DFT results

TiTaNiSi5 (P4/mmm) by TM (remark: doubtful: it includes the strain energy of another functional's geometry) => formation energy per atom -0.31 eV/atom
NbPt5Pd2 (I4/mmm) by r2SCAN meta-GGA => formation energy per atom -0.43 eV/atom
Si5Se5S (Cm) by DFT-LDA => formation energy per atom -0.17 eV/atom
Pd2AgSb (P4/mmm) by HSE06 hybrid DFT (remark: doubtful: it includes the strain energy of another functional's geometry) => formation energy per atom -0.40 eV/atom
Hg2Be5S7 (I-4m2) by r2SCAN meta-GGA => formation energy per atom -0.88 eV/atom
NaBaSnNbO6 (F-43m) by MACE-MPA-0 (machine-learned potential) => formation energy per atom -2.45 eV/atom
Lu4Sb2BiAs (R3m), R3m order with 30% unlike pairs by r2SCAN meta-GGA => formation energy per atom -1.25 eV/atom
Mg2Cd2ZnSe5 (Cm) by r2SCAN meta-GGA (remark: doubtful: it includes the strain energy of another functional's geometry) => formation energy per atom -1.05 eV/atom
CuHg2GaSe4 (Cm) by DFT (PBEsol) => formation energy per atom -0.30 eV/atom
NbPtCo2 (Amm2) by PET-OMat-S (machine-learned potential) => formation energy per atom -0.33 eV/atom
Zr2CoNi (Amm2) by RPA@r2SCAN => formation energy per atom -0.35 eV/atom
YZn3Al2 (Cmmm) by BEEF-vdW => formation energy per atom -0.25 eV/atom
3R-niobium disulphide by r2SCAN meta-GGA (remark: doubtful: it includes the strain energy of another functional's geometry) => formation energy per atom -1.21 eV/atom [expt.: NbS2 (phase not stated): formation enthalpy -1.23 eV/atom (298.15 K)]
C3N (Cmmm) by HSE06 hybrid DFT (remark: doubtful: it includes the strain energy of another functional's geometry) => formation energy per atom -0.03 eV/atom
Co8RuIr (P3m1) by r2SCAN meta-GGA (remark: doubtful: it includes the strain energy of another functional's geometry) => formation energy per atom 0.09 eV/atom
TaCoSi (F-43m) by SevenNet-l3i5 (machine-learned potential) => formation energy per atom -0.47 eV/atom
Ga5Al3Bi8 (R3m) by HSE06 hybrid DFT (remark: doubtful: it includes the strain energy of another functional's geometry) => formation energy per atom -0.04 eV/atom
BaNi2Ga5 (Immm) by optPBE-vdW => formation energy per atom -0.44 eV/atom
TiZrN2 (P-6m2) by DFT-LDA (remark: doubtful: it includes the strain energy of another functional's geometry) => formation energy per atom -2.26 eV/atom
SrCu2SnSb2 (P-3m1) by MS-PBEl => formation energy per atom -0.29 eV/atom
Nb2HfTaC2N2 (C2/m) by DFT (PBEsol) => formation energy per atom -1.07 eV/atom
V2Rh3Pt (Cmmm) by r2SCAN meta-GGA => formation energy per atom -0.45 eV/atom
ScTi2NbO7 (Cmcm) by DFT (PBEsol) => formation energy per atom -2.95 eV/atom
Fe2Pd5Ni2Si (P4/mmm) by DFT (PBEsol) (remark: doubtful) => formation energy per atom -0.09 eV/atom